Computed values

Q: What does PW91 give for In4Se3 (R-3m)?
A: The D(E) averaged from about 0.2 eV below to about 0.2 eV above EF is 0.426 states/eV per atom.

Q: What does GGA-PBEsol give for In3 N4 Sc1 (Pm-3m, cubic) ((001) biaxial strain, ε = -1.5%)?
A: The total energy per atom referenced to zero strain is 6.091 meV atom⁻¹ and the half-trace of the in-plane stress tensor (compression negative) is -5.317 GPa.

Task: estimate the r²SCAN result for In4PAs3 (Amm2).
Answer: calculated direct gap Eg,dir 0.327 eV

Task: estimate the GGA-PBE result for Sb1 Sc1 (P6_3/mmc, hexagonal).
Answer: calculated energy gap 0.00 eV

Q: What does GGA-PBEsol give for CoPd3Ge2Si2 (P4mm)?
A: The D(E) averaged from about 0.2 eV below to about 0.2 eV above EF is 0.233 states/eV per atom.

Q: What does SevenNet-l3i5 (machine-learned potential) give for Hg5 S1 Te4 (R3m, rhombohedral) (remark: without LO-TO splitting)?
A: The highest optical phonon frequency at Γ is 217 1/cm.

Q: What does GGA-PBE give for δ′-NbN (P63/mmc) (+1% uniaxial strain along [0001]) (remark: without LO-TO splitting)?
A: The highest optical phonon frequency at Γ is 626 1/cm.

Q: What does GGA-PBE give for Ge5SiN8 (F-43m) (+2% biaxial strain in the (111) plane)?
A: The volume is 10.3 Å³ per atom.

Task: estimate the r²SCAN result for luzonite Ga3AlAs4 (P-43m) (+1.2% biaxial strain in the (001) plane).
Answer: volume 23.2 Å³ per atom

Q: What does r²SCAN give for Pd (Fm-3m, cubic)?
A: The D(E) averaged from about 0.2 eV below to about 0.2 eV above EF is 2.076 states/eV per atom and the ⟨vF⟩ is 2.880 10⁵ m/s.

Task: estimate the GLLB-SC result for Mg5 Se6 Zn1 (R3, rhombohedral).
Answer: electron effective mass m* 0.23 m0

Task: estimate the LDA result for a two-dimensional crystal of Bi3 Se4.
Answer: calculated energy gap 0.00 eV

Q: What does PET-OMAD-S (machine-learned potential) give for Ni2 Pd1 Ru1 Si4 (Pm, monoclinic) (+0.75% [010] uniaxial strain)?
A: The volume is 12.9 Å³ per atom.

Task: estimate the LDA result for hexagonal La2O3 (P-3m1, trigonal) (remark: doubtful).
Answer: electron effective mass m* 1.41 m0

Q: What does GGA-PBEsol give for Ru2 Ta1 Ti1 (P4/mmm, tetragonal)?
A: The (ρλ)_ab is 10.52 10⁻¹⁶ Ω m² and the (ρλ)_c is 7.737 10⁻¹⁶ Ω m².

Q: What does r²SCAN give for Ge3N4 (I-43d) (at 15 GPa) (remark: doubtful)?
A: The hole effective mass mh* harmonically averaged over directions is 1.436 m0.

Q: What does PET-OMat-S (machine-learned potential) give for LaInGa (P-6m2) (+0.75% biaxial strain in the (10-10) plane)?
A: The volume is 27.3 Å³ per atom.

Task: estimate the SevenNet-l3i5 (machine-learned potential) result for Co3 Cu3 Nb1 V1 (P-4m2, tetragonal).
Answer: lowest optical phonon frequency at Γ (imaginary shown as negative) 72.16 1/cm

Q: What does r²SCAN give for Hg1 Mg1 Se1 Te1 (R3m, rhombohedral) (-3% [1-100] uniaxial strain)?
A: The total energy per atom referenced to zero strain is 3.744 meV atom⁻¹ and the σ_uniaxial (tensile > 0) is -1.237 GPa.

Task: estimate the GGA-PBE result for B2 La1 (P6/mmm, hexagonal) ((11-20) biaxial strain, ε = +3%) (remark: without LO-TO splitting).
Answer: highest optical phonon frequency at Γ 727 1/cm

Task: estimate the r2SCAN+rVV10 result for Ge2SSe (Pm) (+2% biaxial strain in the (001) plane).
Answer: total energy per atom referenced to zero strain 5.208 meV atom⁻¹ and half-trace of the in-plane stress tensor (compression negative) 1.753 GPa

Task: estimate the GGA-PBEsol result for InAl3As4 (Amm2) (-1.5% biaxial strain in the (010) plane).
Answer: volume 23.7 Å³ per atom

Q: What does GGA-PBEsol give for B2 TiCu (P4/mmm starting geometry) (remark: doubtful: the run may have ended in a false, metastable or unconverged electronic or spin state)?
A: The D(E) averaged from about 0.2 eV below to about 0.2 eV above EF is 1.862 states/eV per atom, the ⟨vF⟩ is 2.024 10⁵ m/s, the maximum local spin moment is 0.000 Bohr magnetons and the relative energy vs. the P3m1 polymorph is -137.3 meV atom⁻¹.

Task: estimate the GGA-PBE result for Hf1 O4 Zr1 (I4_1/a, tetragonal) ((001) biaxial strain, ε = +3%) (remark: doubtful).
Answer: hole effective mass mh* harmonically averaged over directions 1.421 m0